Compound; System; Theory; Remark; Result
bond scission of adsorbed CH₂NH₂ that gives CH₂* and NH₂* on the Al-terminated (100) surface of NiAl; -; harmonic transition-state theory on optB88-vdW//rev-vdW-DF2; the same calculation in rev-vdW-DF2 missed its lab check on barriers; "log10 kf(200 °C) in s⁻¹ 2.4; log10 kf(300 °C) in s⁻¹ 4.5; log10 kf(400 °C) in s⁻¹ 6.0; log10 of the reverse rate constant in s⁻¹ at 300 °C, per site at unit coverages -7.7"
CHNC* → CH* + CN* on Co/Si-terminated CoSi₂(110); -; harmonic transition-state theory on RPBE//rev-vdW-DF2; -; "log10 kf(200 °C) in s⁻¹ 2.6; log10 kf(300 °C) in s⁻¹ 4.6; log10 kf(400 °C) in s⁻¹ 5.9; log10 of the reverse rate constant in s⁻¹ at 300 °C, per site at unit coverages 2.8"
elementary step Si₂H₆* → SiH₃SiH₂* + H* on CoSi(100) (Co/Si termination, Cl precoverage 8.5 nm⁻²); 1.17 nm² cell; harmonic transition-state theory on optB88-vdW//rev-vdW-DF2; "the same calculation in rev-vdW-DF2 missed its lab check on clean surfaces' barriers; the surface itself rearranges; it may split as it lands; the layer rearranges into a higher form than its reference, and a lower one may exist"; "log10 kf(200 °C) in s⁻¹ -5.9; log10 kf(300 °C) in s⁻¹ -3.0; log10 kf(400 °C) in s⁻¹ -0.9"
reaction Ru(PhEt)(chd)* → Ru(PhEt)* + chd* on Ru(10-15) precovered with 5.9 CO per nm²; 1.69 nm² cell, PhEt: ethylbenzene, chd: 1,3-cyclohexadiene; harmonic transition-state theory on r2SCAN+rVV10//rev-vdW-DF2; "the same calculation in rev-vdW-DF2 missed its lab check on clean surfaces' barriers; a bond is so stretched that an adsorbate may be little more than its pieces; an adsorbate's ring lies on the surface, and has nearly left its metal; the barrier may be far too high, as the path may not begin at the reactant's lowest pose; the barrier may be far too high, as the top wasn't joined to the reactant; no saddle, as the path falls straight to the products; may be too fast, as any rise to the separated fragments isn't counted"; "log10 kf(200 °C) in s⁻¹ 4.1; log10 kf(300 °C) in s⁻¹ 5.8; log10 kf(400 °C) in s⁻¹ 6.9"
conversion of adsorbed Ir(CH₂CHCH₂)(CO)₃ and adsorbed oxygen into adsorbed Ir(CO)₃ and adsorbed CH₂CH(CH₂)O on Ir(100); -; harmonic transition-state theory on rev-vdW-DF2; "this method missed its lab check on barriers; no saddle was found on the path"; "log10 of the forward reaction rate per site in s⁻¹ at unit coverages and 200 °C -11.9; log10 of the forward reaction rate per site in s⁻¹ at unit coverages and 300 °C -7.2; log10 of the forward reaction rate per site in s⁻¹ at unit coverages and 400 °C -3.9; log10 of the reverse rate constant in s⁻¹ at 300 °C, per site at unit coverages -8.8"
the reaction SiClI3* → SiI3* + Cl* on Si-terminated hexagonal MoSi2(10-11); -; harmonic transition-state theory on RPBE//rev-vdW-DF2; "the surface itself rearranges; the reactant is unbound in this method, so this means little"; "log10 kf(200 °C) in s⁻¹ 2.1; log10 kf(300 °C) in s⁻¹ 4.0; log10 kf(400 °C) in s⁻¹ 5.4"
formation of cyclo[CH(CH₃)CH₂N(CH₃)₂SiO]* and H* from cyclo[CH(CH₃)CH₂N(CH₃)₂SiHO]* on the Ni(111) facet; -; harmonic transition-state theory on r2SCAN+rVV10//rev-vdW-DF2; the same calculation in rev-vdW-DF2 missed its lab check on barriers; "log10 kf(200 °C) in s⁻¹ 13.0; log10 kf(300 °C) in s⁻¹ 13.0; log10 kf(400 °C) in s⁻¹ 13.0; log10 of the reverse rate constant in s⁻¹ at 300 °C, per site at unit coverages 10.8"
bond scission of adsorbed CH₃CHCHCH₂ that gives CH₂CHCHCH₂* and H* on rhodium (100); -; harmonic transition-state theory on RPBE//rev-vdW-DF2; -; "log10 kf(200 °C) in s⁻¹ 8.5; log10 kf(300 °C) in s⁻¹ 9.1; log10 kf(400 °C) in s⁻¹ 9.6; log10 of the reverse rate constant in s⁻¹ at 300 °C, per site at unit coverages 6.6"
bond scission of adsorbed CH₂NH₂ that gives CH₂NH* and H* on platinum (111); -; harmonic transition-state theory on rev-vdW-DF2; this method missed its lab check on barriers; "log10 kf(200 °C) in s⁻¹ 1.5; log10 kf(300 °C) in s⁻¹ 3.5; log10 kf(400 °C) in s⁻¹ 4.9; log10 of the reverse rate constant in s⁻¹ at 300 °C, per site at unit coverages 5.6"
AlI₃* → AlI₂* + I* on Al/Co-terminated CoAl(110) with 3.3 preadsorbed PF₃ per nm²; 0.91 nm² cell; harmonic transition-state theory on optB88-vdW//rev-vdW-DF2; "the same calculation in rev-vdW-DF2 missed its lab check on clean surfaces' barriers; an adsorbed state may be short-lived; the layer rearranges into a higher form than its reference, and a lower one may exist; may be too fast, as any rise to the separated fragments isn't counted"; "log10 kf(200 °C) in s⁻¹ 8.6; log10 kf(300 °C) in s⁻¹ 9.3; log10 kf(400 °C) in s⁻¹ 9.7"
MoOBr(ads) → MoBr(ads) + O(ads) on Si-terminated Mo₅Si₃(110); -; harmonic transition-state theory on rev-vdW-DF2; "this method missed its lab check on barriers; the saddle has no imaginary mode on a rigid slab"; "log10 kf(200 °C) in s⁻¹ 8.9; log10 kf(300 °C) in s⁻¹ 9.7; log10 kf(400 °C) in s⁻¹ 10.2; log10 of the reverse rate constant in s⁻¹ at 300 °C, per site at unit coverages 9.0"
SiHOC(CH₃)(CHC(CH₃)(O))* → acac* + SiH* step on ScSi(010) (Sc/Si termination, axes c < a < b); acac: acetylacetonate; harmonic transition-state theory on r2SCAN+rVV10//rev-vdW-DF2; the same calculation in rev-vdW-DF2 missed its lab check on barriers; "log10 kf(200 °C) in s⁻¹ 8.9; log10 kf(300 °C) in s⁻¹ 9.7; log10 kf(400 °C) in s⁻¹ 10.2; log10 of the reverse rate constant in s⁻¹ at 300 °C, per site at unit coverages 2.0"
dissociation of adsorbed Mo((CH₃)₃CN)2(N(CH₃)₂)2 into Mo((CH₃)₃CN)(N(CH₃)₂)2 and (CH₃)₃CN, both adsorbed, on molybdenum (321) precovered by 7.8 H atoms per square nanometre; 1.67 nm² cell; harmonic transition-state theory on r2SCAN+rVV10//rev-vdW-DF2; "the same calculation in rev-vdW-DF2 missed its lab check on clean surfaces' barriers; may be too fast, as any rise to the separated fragments isn't counted"; "log10 kf(200 °C) in s⁻¹ 10.9; log10 kf(300 °C) in s⁻¹ 11.3; log10 kf(400 °C) in s⁻¹ 11.6; log10 of the reactive uptake coefficient at 300 °C, excluding site blocking by the layer 0.0"
reaction Ru(Me-amd)2* + H* → Ru(Me-amd)* + HMe-amd* on Al/Ru-terminated RuAl(110); HMe-amd: N,N'-dimethylacetamidine, Me-amd: N,N'-dimethylacetamidinate; harmonic transition-state theory on r2SCAN+rVV10//rev-vdW-DF2; "the same calculation in rev-vdW-DF2 missed its lab check on barriers; the saddle is only one stage's, and another may be higher; the barrier may be far too high, as the path may not begin at the reactant's lowest pose; DFT didn't follow the whole path; the slab's lower magnetic state isn't used"; "log10 of the forward reaction rate per site in s⁻¹ at unit coverages and 200 °C -12.3; log10 of the forward reaction rate per site in s⁻¹ at unit coverages and 300 °C -7.8; log10 of the forward reaction rate per site in s⁻¹ at unit coverages and 400 °C -4.6; log10 of the reverse rate constant in s⁻¹ at 300 °C, per site at unit coverages -0.5"
reaction step Ta(NH)I₄(ad) → Ta(HI)NI₃(ad) over ε-TaN(101̄1) with nitrogen termination; -; harmonic transition-state theory on r2SCAN+rVV10//rev-vdW-DF2; "the same calculation in rev-vdW-DF2 missed its lab check on barriers; the path's real top is probably higher; probably too high; only an estimate, as no saddle converged"; "log10 kf(200 °C) in s⁻¹ -2.3; log10 kf(300 °C) in s⁻¹ 0.7; log10 kf(400 °C) in s⁻¹ 2.8; log₁₀ of the backward rate constant kb (s⁻¹) at 300 °C 11.0"
reaction Hf(MeCp)* → Hf* + (MeCp)* on Hf/N-terminated HfN(100); -; harmonic transition-state theory on rev-vdW-DF2; "this method missed its lab check on barriers; DFT didn't follow the whole path"; "log10 kf(200 °C) in s⁻¹ -0.5; log10 kf(300 °C) in s⁻¹ 1.7; log10 kf(400 °C) in s⁻¹ 3.3; log10 of the reverse rate constant in s⁻¹ at 300 °C, per site at unit coverages 11.3"
reaction Ti(CH3)2Cp2* + H* → Ti(CH3)Cp2* + CH4* on Si-terminated C54-TiSi2(111) precovered with 13.2 H per nm²; 1.82 nm² cell; harmonic transition-state theory on optB88-vdW//rev-vdW-DF2; "the same calculation in rev-vdW-DF2 missed its lab check on clean surfaces' barriers; the surface itself rearranges; the layer rearranges into a lower form than its reference; the layer has a lower arrangement that the search missed; the search may have missed a lower arrangement of the layer; may include a further rebuilding of the surface; only an estimate, as no saddle converged; may be too fast, as any rise to the separated fragments isn't counted"; "log10 of the forward reaction rate per site in s⁻¹ at unit coverages and 200 °C 0.4; log10 of the forward reaction rate per site in s⁻¹ at unit coverages and 300 °C 2.6; log10 of the forward reaction rate per site in s⁻¹ at unit coverages and 400 °C 4.1"
CH₃NC(CH₂)NCH₃* → CH₃NC(CH₂)NCH₂* + H*, Al/Cu-terminated θ-CuAl₂(101); -; harmonic transition-state theory on optB88-vdW//rev-vdW-DF2; the same calculation in rev-vdW-DF2 missed its lab check on barriers; "log10 kf(200 °C) in s⁻¹ 2.1; log10 kf(300 °C) in s⁻¹ 4.1; log10 kf(400 °C) in s⁻¹ 5.4; log10 of the reverse rate constant in s⁻¹ at 300 °C, per site at unit coverages 5.0"
reaction TiCpCl3* → Ti(cyclo[CCHCHCHCH])Cl3* + H* on Al-terminated Al3Ti(110) precovered with 17.1 H per nm²; 1.4 nm² cell; harmonic transition-state theory on RPBE//rev-vdW-DF2; "the layer rearranges into a higher form than its reference, and a lower one may exist; the surface itself rearranges; the search may have missed a lower arrangement of the layer; may be too fast, as any rise to the separated fragments isn't counted; the reactant is unbound in this method, so this means little"; "log10 kf(200 °C) in s⁻¹ 0.8; log10 kf(300 °C) in s⁻¹ 3.0; log10 kf(400 °C) in s⁻¹ 4.5"
reaction CO* → C* + O* on Ru/Si-terminated CsCl-type RuSi(110) precovered with 14.4 Si per nm²; 0.97 nm² cell; harmonic transition-state theory on RPBE//rev-vdW-DF2; "an adsorbed state may be short-lived; the surface itself rearranges"; "log10 kf(200 °C) in s⁻¹ 0.7; log10 kf(300 °C) in s⁻¹ 2.8; log10 kf(400 °C) in s⁻¹ 4.2"
the reaction SiH3N(CH3)2* → N(CH3)2* + SiH3* on Si-terminated IrSi(011) (axes b < a < c) precovered with 2.5 CH2CHCH2 per nm²; 1.57 nm² cell; harmonic transition-state theory on optB88-vdW//rev-vdW-DF2; "the same calculation in rev-vdW-DF2 missed its lab check on clean surfaces' barriers; the layer rearranges into a higher form than its reference, and a lower one may exist; it may split as it lands; the path may rise further; only an estimate, as no saddle converged; may be too fast, as any rise to the separated fragments isn't counted"; "log10 kf(200 °C) in s⁻¹ 9.8; log10 kf(300 °C) in s⁻¹ 10.3; log10 kf(400 °C) in s⁻¹ 10.6"
the reaction NH3* + O* → NH2* + OH* on Si/Ti-terminated Ti5Si3(0001); -; harmonic transition-state theory on RPBE//rev-vdW-DF2; "the program warned about an electronic state; an adsorbed atom has sunk below the surface"; "log10 of the forward reaction rate per site in s⁻¹ at unit coverages and 200 °C -3.7; log10 of the forward reaction rate per site in s⁻¹ at unit coverages and 300 °C -0.9; log10 of the forward reaction rate per site in s⁻¹ at unit coverages and 400 °C 1.1"
reaction of adsorbed Si₃H₈ with adsorbed Br to form adsorbed SiH₃SiH₂SiH₂ and HBr on the Si-terminated (210) surface of HfSi (lattice constants b < c < a); -; harmonic transition-state theory on optB88-vdW//rev-vdW-DF2; "the same calculation in rev-vdW-DF2 missed its lab check on barriers; an adsorbate has partly split; close to its periodic image, so may depend on the cell's size; a much lower path may exist; the path's real top is probably higher; only an estimate, as no saddle converged"; "log10 of the forward reaction rate per site in s⁻¹ at unit coverages and 200 °C -12.2; log10 of the forward reaction rate per site in s⁻¹ at unit coverages and 300 °C -7.5; log10 of the forward reaction rate per site in s⁻¹ at unit coverages and 400 °C -4.2; log10 of the reverse rate constant in s⁻¹ at 300 °C, per site at unit coverages 3.2"
the reaction Ni(iPr-dad)2* → Ni(iPr-dad)* + iPr-dad* on Ni/Si-terminated NiSi(111) precovered with 2.6 Si per nm²; 1.54 nm² cell, iPr-dad: 1,4-diisopropyl-1,4-diazabutadiene; harmonic transition-state theory on RPBE//rev-vdW-DF2; "the saddle has no imaginary mode on a rigid slab; the surface itself rearranges; DFT didn't follow the whole path; may be too fast, as any rise to the separated fragments isn't counted; the reactant is unbound in this method, so this means little"; "log10 kf(200 °C) in s⁻¹ 5.1; log10 kf(300 °C) in s⁻¹ 6.4; log10 kf(400 °C) in s⁻¹ 7.3"